First-principles data

CaF8Na2Pb [Pmmm, No. 47] | HSE06 | calculated least direct gap: 3.11 eV | calculated band gap with spin-orbit coupling: 3.14 eV | calculated least direct gap with spin-orbit coupling: 3.14 eV
La2ONCl [C2/m] | r2SCAN+SOC | valence spin splitting: 0.00 meV | valence spin splitting coefficient α: 0.00 eV Å | conduction spin splitting: 0.00 meV | conduction spin splitting coefficient α: 0.00 eV Å